First-principles data

GGA-PBEsol gives a neutral Ca antisite on the Bi site (Ca_Bi) in Bi3Ca5 (P63/mcm, hexagonal) (32-atom host supercell) a DOS within ~0.4 eV of EF of 0.444 states/eV per atom.
GFN1-xTB (tight binding) gives Na substituting for Nb in NbS (P-3m1) (1 in 18) a DOS within ~0.4 eV of EF of 1.408 states/eV per atom.
r2SCAN+D3(BJ) gives Sc substituting for Hf (Sc_Hf) in CdI2-type hafnium(IV) telluride (1 out of 9) a unit-cell edge length a of 3.975 Å, a unit-cell edge length c of 6.700 Å, an average distance from the dopant site to its 6 nearest neighbors of 2.904 Å and a volume change per atom of -0.246 %.
PBEsol+SOC gives V2UO6 (P-31m, trigonal) a maximum local spin moment of 1.291 μB and a largest orbital moment magnitude on any atom of 1.075 μB.